Computed values

crystal & method & remark & result \\
\hline
individual Pt adatom on Cu(110) at +1.5% (tensile) in-plane biaxial strain & transition-state theory on r²SCAN+rVV10 & not checked against measurements & rate constant k$_{hop}$(25 °C) per path, easiest direction 5700 s⁻¹; rate constant k$_{hop}$(100 °C) per path, easiest direction 290000 s⁻¹; rate constant k$_{hop}$(250 °C) per path, easiest direction 2.6e+07 s⁻¹; rate constant k$_{hop}$(400 °C) per path, easiest direction 3.1e+08 s⁻¹ \\
Co/Pt(111) (single adatom, 1.5% biaxial compression) & transition-state theory on r²SCAN+rVV10 & not checked against measurements & rate constant k$_{hop}$(25 °C) per path, easiest direction 1.8e+09 s⁻¹; rate constant k$_{hop}$(100 °C) per path, easiest direction 7.4e+09 s⁻¹; rate constant k$_{hop}$(250 °C) per path, easiest direction 3.7e+10 s⁻¹; rate constant k$_{hop}$(400 °C) per path, easiest direction 9.2e+10 s⁻¹ \\
a single O adatom on Nb(110) & transition-state theory on RPBE with r²SCAN+rVV10's prefactor & the same calculation in r2SCAN+rVV10 missed its lab check on barriers & rate constant k$_{hop}$(25 °C) per path, easiest direction 81000 s⁻¹; rate constant k$_{hop}$(100 °C) per path, easiest direction 3.2e+06 s⁻¹; rate constant k$_{hop}$(250 °C) per path, easiest direction 2.1e+08 s⁻¹; rate constant k$_{hop}$(400 °C) per path, easiest direction 2.1e+09 s⁻¹ \\
single Pd atom adsorbed on Mg(0001) & transition-state theory on PBEsol with r²SCAN+rVV10's prefactor & the same calculation in r2SCAN+rVV10 missed its lab check on barriers; only a scale, as the barrier is under 3 kT & rate constant k$_{hop}$(250 °C) per path, easiest direction 1.5e+11 s⁻¹; rate constant k$_{hop}$(400 °C) per path, easiest direction 2.6e+11 s⁻¹ \\
single Ga atom adsorbed on Hf(0001) & transition-state theory on r²SCAN+rVV10 with PBEsol's prefactor & this method missed its lab check on barriers; the slab's magnetism may be an artefact & rate constant k$_{hop}$(25 °C) per path, easiest direction 7.2e+07 s⁻¹; rate constant k$_{hop}$(100 °C) per path, easiest direction 6.3e+08 s⁻¹; rate constant k$_{hop}$(250 °C) per path, easiest direction 7.6e+09 s⁻¹; rate constant k$_{hop}$(400 °C) per path, easiest direction 3e+10 s⁻¹ \\
single Ag atom adsorbed on Ir(110) & transition-state theory on r²SCAN+rVV10 with PBEsol's prefactor & this method missed its lab check on barriers; the program warned about an electronic state; the slab's magnetism may be an artefact & rate constant k$_{hop}$(25 °C) per path, easiest direction 32000 s⁻¹; rate constant k$_{hop}$(100 °C) per path, easiest direction 1.2e+06 s⁻¹; rate constant k$_{hop}$(250 °C) per path, easiest direction 7.4e+07 s⁻¹; rate constant k$_{hop}$(400 °C) per path, easiest direction 7.2e+08 s⁻¹ \\
single Hf atom adsorbed on W(110) & transition-state theory on RPBE with r²SCAN+rVV10's prefactor & the same calculation in r2SCAN+rVV10 missed its lab check on barriers & rate constant k$_{hop}$(25 °C) per path, easiest direction 5800 s⁻¹; rate constant k$_{hop}$(100 °C) per path, easiest direction 280000 s⁻¹; rate constant k$_{hop}$(250 °C) per path, easiest direction 2.3e+07 s⁻¹; rate constant k$_{hop}$(400 °C) per path, easiest direction 2.6e+08 s⁻¹ \\
lone Al adatom on an Au-doped Al(111) surface (1/4 of top-layer sites substituted) & transition-state theory on r²SCAN+rVV10 & not checked against measurements; the added element's arrangement is assumed & rate constant k$_{hop}$(25 °C) per path, easiest direction 8.8e+08 s⁻¹; rate constant k$_{hop}$(100 °C) per path, easiest direction 5e+09 s⁻¹; rate constant k$_{hop}$(250 °C) per path, easiest direction 3.6e+10 s⁻¹; rate constant k$_{hop}$(400 °C) per path, easiest direction 1.1e+11 s⁻¹ \\
single P atom adsorbed on monolayer 1T-HfS$_{2}$ & transition-state theory on rev-vdW-DF2 & the same calculation in r2SCAN+rVV10 missed its lab check on barriers; the prefactor is assumed, and may be tenfold off & rate constant k$_{hop}$(25 °C) per path, easiest direction 5.9e+07 s⁻¹; rate constant k$_{hop}$(100 °C) per path, easiest direction 7.6e+08 s⁻¹; rate constant k$_{hop}$(250 °C) per path, easiest direction 1.5e+10 s⁻¹; rate constant k$_{hop}$(400 °C) per path, easiest direction 8.4e+10 s⁻¹ \\
a single Ni adatom on Rh(111) under 3% of biaxial compression & transition-state theory on PBEsol & not checked against measurements; functionals disagree on its spin; only a scale, as the barrier is under 3 kT & rate constant k$_{hop}$(400 °C) per path, easiest direction 1.8e+11 s⁻¹ \\
single Na atom on bare low-quartz SiO$_{2}$(0001) whose surface is closed by siloxane bridges & transition-state theory on PBEsol & the same calculation in r2SCAN+rVV10 missed its lab check on barriers; the search for paths was incomplete; a saddle lies slightly off the traced path; the prefactor is assumed, and may be tenfold off & rate constant k$_{hop}$(25 °C) per path, easiest direction 1.5e+10 s⁻¹; rate constant k$_{hop}$(100 °C) per path, easiest direction 6.5e+10 s⁻¹; rate constant k$_{hop}$(250 °C) per path, easiest direction 3.6e+11 s⁻¹ \\
single W atom adsorbed on Ag(100) & transition-state theory on RPBE with r²SCAN+rVV10's prefactor & the same calculation in r2SCAN+rVV10 missed its lab check on barriers & rate constant k$_{hop}$(25 °C) per path, easiest direction 130 s⁻¹; rate constant k$_{hop}$(100 °C) per path, easiest direction 15000 s⁻¹; rate constant k$_{hop}$(250 °C) per path, easiest direction 3.3e+06 s⁻¹; rate constant k$_{hop}$(400 °C) per path, easiest direction 6.7e+07 s⁻¹ \\
single S atom adsorbed on Ni(100) & transition-state theory on RPBE & the same calculation in r2SCAN+rVV10 missed its lab check on barriers & rate constant k$_{hop}$(25 °C) per path, easiest direction 6e-06 s⁻¹; rate constant k$_{hop}$(100 °C) per path, easiest direction 0.024 s⁻¹; rate constant k$_{hop}$(250 °C) per path, easiest direction 310 s⁻¹; rate constant k$_{hop}$(400 °C) per path, easiest direction 59000 s⁻¹ \\
isolated Co adatom on Ta(110) with 25% Ir in the top layer & transition-state theory on r²SCAN+rVV10 & not checked against measurements; the added element's arrangement is assumed & rate constant k$_{hop}$(25 °C) per path, easiest direction 0.019 s⁻¹; rate constant k$_{hop}$(100 °C) per path, easiest direction 15 s⁻¹; rate constant k$_{hop}$(250 °C) per path, easiest direction 30000 s⁻¹; rate constant k$_{hop}$(400 °C) per path, easiest direction 2e+06 s⁻¹ \\
single Ga adatom on clean MgO(100) & transition-state theory on rev-vdW-DF2 with r²SCAN+rVV10's prefactor & the same calculation in r2SCAN+rVV10 missed its lab check on barriers; only a scale, as the barrier is under 3 kT & rate constant k$_{hop}$(25 °C) per path, easiest direction 1e+11 s⁻¹; rate constant k$_{hop}$(100 °C) per path, easiest direction 1.7e+11 s⁻¹; rate constant k$_{hop}$(250 °C) per path, easiest direction 3.1e+11 s⁻¹; rate constant k$_{hop}$(400 °C) per path, easiest direction 4.3e+11 s⁻¹ \\
a single S adatom on Au(100) & transition-state theory on PBEsol with r²SCAN+rVV10's prefactor & the same calculation in r2SCAN+rVV10 missed its lab check on barriers & rate constant k$_{hop}$(25 °C) per path, easiest direction 4300 s⁻¹; rate constant k$_{hop}$(100 °C) per path, easiest direction 240000 s⁻¹; rate constant k$_{hop}$(250 °C) per path, easiest direction 2.3e+07 s⁻¹; rate constant k$_{hop}$(400 °C) per path, easiest direction 2.8e+08 s⁻¹ \\